bismuth indium sulfide (Bi3InS6) [P21/m], (010) facet, 8.0 Å thick film by HSE → valence band maximum below the vacuum level 6.09 eV
Mn-Ga compound MnGa4 [R-3m], Ge_Mn defect, 1-in-6 replacement by r²SCAN → D(E) averaged from about 0.4 eV below to about 0.4 eV above E_F 0.328 states/eV per atom, spin polarisation in the vicinity of the Fermi level 6.35 %, total magnetic moment per cell 2.041 Bohr magnetons, maximum atom-resolved spin moment 2.427 Bohr magnetons
Ti-Co-Al compound TiCoAl [I4mm], neutral V_Co defect, 27-atom supercell by HSE → D(E) averaged from about 0.4 eV below to about 0.4 eV above E_F 0.564 states/eV per atom
cubic Li2S, (110) facet, 8.0 Å thick film by vdW-DF → calculated smallest direct gap 3.808 eV
6H-BaFeO3 [P63/mmc] by GGA-PBEsol → D(E) averaged from about 0.4 eV below to about 0.4 eV above E_F 0.258 states/eV per atom, spin polarisation in the vicinity of the Fermi level -55.90 %, maximum atom-resolved spin moment 3.419 Bohr magnetons
Mn-Pd-Al compound MnPd6Al [P4/mmm] by PBEsol+DMFT → largest long-lived d-shell local moment in the paramagnetic state 4.080 Bohr magnetons, largest instantaneous d-shell magnetic moment 4.165 Bohr magnetons
Nb-Al compound Nb3Al2 [P4/mbm], (100) facet, 17.4 Å thick film by GGA-PBEsol → electron work function 4.28 eV
Ge3Se2Te [P3m1], P_Se defect (site 2 of 2), 1-in-8 replacement by LDA (remark: doubtful: it includes the strain energy of another functional's geometry) → ΔE_sub 0.81 eV